Task: estimate the DFT-r2SCAN result for O diffusion along the Σ7 (321)[-111] symmetric tilt grain boundary in bcc Mo (remark: this method missed its lab check).
Answer: activation energy for diffusion along [1̄11] (including any defect formation energy) 0.46 eV and activation energy for diffusion along [14̄5] (including any defect formation energy) 2.52 eV

Task: estimate the RPBE result for diffusion of Cl along the (112̄1)[11̄00] symmetric tilt GB in hcp Ru (remark: the same calculation in r2SCAN missed its lab check).
Answer: activation energy for diffusion along [11̄00] (including any defect formation energy) 2.75 eV, activation energy for diffusion along [112̄6̄] (including any defect formation energy) 2.89 eV, minimum activation energy over directions, referenced to bulk diffusion -1.07 eV and difference between grain-boundary and bulk activation energies plus segregation energy (lowest-barrier direction) -2.08 eV

Q: What does RPBE give for boundary diffusion of Pd in fcc Ir along the Σ11 (113)[11̄0] symmetric tilt boundary (remark: the same calculation in r2SCAN missed its lab check)?
A: The activation energy for diffusion along [11̄0] (including any defect formation energy) is 2.53 eV, the activation energy for diffusion along [332̄] (including any defect formation energy) is 3.50 eV, the minimum activation energy over directions, referenced to bulk diffusion is -1.38 eV and the difference between grain-boundary and bulk activation energies plus segregation energy (lowest-barrier direction) is -1.61 eV.

Task: estimate the DFT-r2SCAN result for volume diffusion of gallium in rhodium (remark: this method missed its lab check).
Answer: activation energy for diffusion (including any defect formation energy) 3.37 eV

Task: estimate the DFT-PBEsol result for C diffusion along the fcc Cu Σ3[11̄0](112) STGB (remark: the same calculation in r2SCAN missed its lab check).
Answer: activation energy for diffusion along [11̄0] (including any defect formation energy) 0.59 eV, activation energy for diffusion along [111̄] (including any defect formation energy) 1.39 eV, minimum activation energy over directions, referenced to bulk diffusion -0.60 eV and difference between grain-boundary and bulk activation energies plus segregation energy (lowest-barrier direction) -1.22 eV